MS2 predicts that tetragonal CSi6Sn (space group P-42m, no. 111) (+2.4% biaxial strain in (001), no Poisson relaxation) has a strain energy Es of 15.61 meV per atom and a mean in-plane normal stress in the tension-positive convention of 5.412 GPa.
r2SCAN+SOC predicts that orthorhombic FeMnNb4Ta4 (space group Cmmm, no. 65) (under uniaxial strain of +0.8% in the [010] direction) (remark: doubtful) has a strain energy Es of 0.950 meV per atom.
r2SCAN predicts that rhombohedral Cd3Mg2Se5 (space group R3m, no. 160) (shear strain of +1.2% between the [1-100] and [11-20] directions) has a strain energy Es of 0.234 meV per atom and a shear stress τ of 0.225 GPa.
AM05 predicts that wurtzite AlAs (under uniaxial strain of +1.2% in the [0001] direction) has a strain energy Es of 1.317 meV per atom and a uniaxial stress σ (positive in tension) of 1.558 GPa.
r2SCAN gives monoclinic B2F10Li3Na (space group C2/m, no. 12) (+1% biaxial strain in (001), no Poisson relaxation) a strain energy Es of 0.669 meV per atom and a mean in-plane normal stress in the tension-positive convention of 0.982 GPa.
BEEF-vdW predicts that Cs4Cu3Ag (space group Pmm2) (+2% biaxial strain in the (001) plane) (remark: doubtful) has a strain energy Es of 1.776 meV per atom.
r2SCAN+D4 gives rhombohedral BeMgTe4Zn2 (space group R3m, no. 160) ((10-10) plane strained biaxially by -0.8%) a strain energy Es of 1.049 meV per atom and a mean in-plane normal stress in the tension-positive convention of -0.757 GPa.
PET-MAD-S 1.6 (machine-learned potential) predicts that monoclinic Be2Se3TeZn2 (space group Pm, no. 6) ((100) plane strained biaxially by +2%) has a strain energy Es of 7.109 meV per atom and a mean in-plane normal stress in the tension-positive convention of 2.598 GPa.
PBEsol gives wolframite-type GaO4Ta (space group P2/c, no. 13) (under uniaxial strain of +1% in the [100] direction) a strain energy Es of 0.624 meV per atom and a uniaxial stress σ (positive in tension) of 1.902 GPa.
r2SCAN+SOC predicts that CdN6 (space group C2) (+2.4% uniaxial strain along [100]) has a strain energy Es of 0.710 meV per atom and a uniaxial stress σ (positive in tension) of 0.652 GPa.
LDA gives orthorhombic BrH4ILi2O2 (space group Pmm2, no. 25) (under uniaxial strain of +0.5% in the [001] direction) a strain energy Es of 0.040 meV per atom and a uniaxial stress σ (positive in tension) of 0.200 GPa.
MACE-MPA-0 (machine-learned potential) predicts that orthorhombic HfO3Sr (space group Cmcm, no. 63) ((010) plane strained biaxially by +1.5%) has a strain energy Es of 5.601 meV per atom and a mean in-plane normal stress in the tension-positive convention of 4.279 GPa.
LDA gives half-Heusler PdSbSc ((001) plane strained biaxially by +0.5%) a strain energy Es of 0.542 meV per atom and a mean in-plane normal stress in the tension-positive convention of 0.860 GPa.
r2SCAN predicts that monoclinic MgO8P2Sn (space group C2/m, no. 12) (-1.5% biaxial strain in (100), no Poisson relaxation) has a strain energy Es of 4.477 meV per atom and a mean in-plane normal stress in the tension-positive convention of -4.371 GPa.
PET-OMat-S (machine-learned potential) gives orthorhombic Mo4NbSi (space group Amm2, no. 38) (under uniaxial strain of -1% in the [001] direction) a strain energy Es of 0.642 meV per atom and a uniaxial stress σ (positive in tension) of -1.381 GPa.
TPSS gives InSb ((111) plane strained biaxially by +4.5%) a strain energy Es of 31.44 meV per atom and a mean in-plane normal stress in the tension-positive convention of 3.088 GPa.
PBEsol gives rhombohedral BiCsF6Rb2 (space group R3, no. 146) ((0001) plane strained biaxially by -0.5%) a strain energy Es of 0.157 meV per atom and a mean in-plane normal stress in the tension-positive convention of -0.214 GPa.
MACE-MPA-0 (machine-learned potential) gives SrInClBr2 (space group P21/m) (-1.2% biaxial strain in the (001) plane) a strain energy Es of 0.782 meV per atom and a mean in-plane normal stress in the tension-positive convention of -0.286 GPa.
r2SCAN predicts that hexagonal SiSn (space group P-6m2, no. 187) ((0001) plane strained biaxially by -0.8%) has a strain energy Es of 1.722 meV per atom and a mean in-plane normal stress in the tension-positive convention of -1.298 GPa.
MEAM (force field) gives B2 CoTi (shear strain of +4.5% between the [001] and [110] directions) a strain energy Es of 9.877 meV per atom and a shear stress τ of 5.644 GPa.
r2SCAN gives trigonal Al2AsIn4Sb5 (space group P3m1, no. 156) (+2% biaxial strain in (0001), no Poisson relaxation) a strain energy Es of 9.054 meV per atom and a mean in-plane normal stress in the tension-positive convention of 2.155 GPa.
SevenNet-0 (machine-learned potential) predicts that cubic Li3Sb (space group Fm-3m, no. 225) ((001) plane strained biaxially by +2%) has a strain energy Es of 1.212 meV per atom and a mean in-plane normal stress in the tension-positive convention of 0.549 GPa.
rVV10 gives SO2 (space group P212121) (+4.5% shear strain between [001] and [010]) a strain energy Es of 1.084 meV per atom and a shear stress τ of 0.452 GPa.
PET-OMat-S (machine-learned potential) gives monoclinic MoNb3W2 (space group P2/m, no. 10) (+2.25% strain along [001], no Poisson relaxation) a strain energy Es of 7.886 meV per atom and a uniaxial stress σ (positive in tension) of 6.384 GPa.